Calculated properties

antifluorite diiridium phosphide, substitutional antimony on the phosphorus site (SbP), substituted fraction x = 1/8 / rSCAN / density of states within about 0.4 eV of the Fermi level: 0.317 states/eV per atom
Ge2SbGaTe5 (space group P3m1), Zn substituting for Ga, 1 in 4 / DFT (LDA) / density of states within about 0.4 eV of the Fermi level: 0.338 states/eV per atom
Si7C (space group #215), neutral hydrogen interstitial (H_i), 32-atom supercell / PBE+D2 (remark: doubtful) / density of states within about 0.4 eV of the Fermi level: 0.149 states/eV per atom
erlichmanite (osmium disulfide), substitutional chlorine on the sulfur site (ClS), substituted fraction x = 1/32 / PW91 (remark: doubtful: the average over energy may be far from the value at the Fermi level itself, and can even change the other way) / density of states within about 0.4 eV of the Fermi level: 0.056 states/eV per atom
MoSeTe (space group #6) / PBE+D3(BJ) / density of states within about 0.4 eV of the Fermi level: 0.349 states/eV per atom
Nb2TaHfN4 (space group #25), neutral niobium on the hafnium site (NbHf), 32-atom supercell / DFT (LDA) / density of states within about 0.4 eV of the Fermi level: 0.270 states/eV per atom
PtRh (space group #123), neutral platinum on the rhodium site (PtRh), 32-atom supercell / DFT-PBE / density of states within about 0.4 eV of the Fermi level: 1.644 states/eV per atom
FePd (iron palladium) (space group #166), substitutional silver on the palladium site (AgPd), 25% Ag-doped / DFT-PBE / density of states within about 0.4 eV of the Fermi level: 0.927 states/eV per atom / spin polarisation near the Fermi level: -68.26 % / net spin moment of the cell: 12.3 μB / largest spin moment on one atom: 2.937 μB
orthorhombic NiGe (space group Pnma), (010) surface, 7.0 Å film / LDA (VWN) / density of states within about 0.4 eV of the Fermi level: 0.557 states/eV per atom
Ir3Ni3Pd2Si8 (space group #8) / DFT-PBE / density of states within about 0.4 eV of the Fermi level: 0.262 states/eV per atom
CdZn2Sb2P4 (space group #111) / DFT-PBE / density of states within about 0.4 eV of the Fermi level: 0.211 states/eV per atom / shear modulus (Hill average): 9.84 GPa / Young's modulus (Hill average): 27.80 GPa / highest zone-centre vibration of the computed cell: 288.4 cm⁻¹
Ru3IrO8 (space group Pmmm) / DFT (LDA) / density of states within about 0.4 eV of the Fermi level: 0.625 states/eV per atom